DFT results

Within r²SCAN+rVV10, C11H18EuI2N4O3 (P-1) is found to have a H–O nearest-neighbor distance of 0.98 Å, a H–C nearest-neighbor distance of 1.08 Å, a N–C nearest-neighbor distance of 1.33 Å, a H–I nearest-neighbor distance of 2.43 Å and a Eu–O nearest-neighbor distance of 2.47 Å.

Within r²SCAN+U, Br6KNpSn (P-31c) is found to have a magnetisation μ_0M of 0.13 T.

BiLiMgO4 (Imma) was studied in DFT (r2SCAN), where its Bi–O nearest-neighbor distance equals 2.04 Å, its Li–O nearest-neighbor distance equals 2.05 Å and its Mg–O nearest-neighbor distance equals 2.11 Å.

Within DFT (r2SCAN), S3TiV (R-3) is found to have a Néel point of 313 K, a magnetic ordering temperature in the mean-field approximation of 538 K, a Curie–Weiss θ of -490 K, an energy span of the magnon dispersion of 116 meV, a maximum spin wave speed c_max of 41 km/s and a lowest magnon velocity of 26 km/s.

F4HPu (Cmcm) was studied in hybrid DFT (HSE06), where its computed band gap E_g equals 3.54 eV.

DySn6V6 (P6/mmm) was studied in DFT (r2SCAN), where its average interband ε₂ between 800 and 2500 nm equals 38.

Within DFT (r2SCAN), CoIrRu (Cmcm) is found to have a 3d-projected local density of states at the Fermi level per eV per cobalt atom of 0.91, a 4d-projected local density of states at the Fermi level per eV per ruthenium atom of 1.20 and a 5d-projected local density of states at the Fermi level per eV per iridium atom of 0.84.

Ag2Ba2Sr (P4/mbm) was studied in DFT (r2SCAN) (remark: metallic, and in good metals electrons carry most of the heat), where its bulk-to-shear modulus ratio equals 2.08, its speed of longitudinal sound waves equals 2.61 km/s, its S-wave velocity V_S equals 1.41 km/s, its mean sound speed equals 1.58 km/s, its Debye temp. equals 139 K and its κ_ph,min equals 0.27 W/(m·K).

V3CP (Pnma) was studied in DFT (r2SCAN), where its V 3d orbital occupancy per atom equals 4.0, its centroid of the occupied V 3d PDOS (E_F = 0) equals -2.73 eV, its C 2p orbital occupancy per atom equals 3.3, its centroid of the occupied C 2p PDOS (E_F = 0) equals -4.72 eV, its P 3p orbital occupancy per atom equals 3.7 and its centroid of the occupied P 3p PDOS (E_F = 0) equals -5.24 eV.

Within DFT (r2SCAN), O6Sr2TaZr (C2/m) is found to have a Ta–O nearest-neighbor distance of 2.01 Å, a Zr–O nearest-neighbor distance of 2.10 Å and a Sr–O nearest-neighbor distance of 2.57 Å.

Within DFT (r2SCAN), BaCa2LaIn4 (R-3m) is found to have a mean Bader effective charge Q_B of Ba of 1.05 e, a mean Bader effective charge Q_B of Ca of 1.33 e, a mean Bader effective charge Q_B of La of 1.23 e and a mean Bader effective charge Q_B of In of -1.23 e.

Within DFT (r2SCAN), Pt6ScSn (P4/mmm) is found to have a density of states at the Fermi energy including spin-orbit interaction of 0.48 per eV per atom.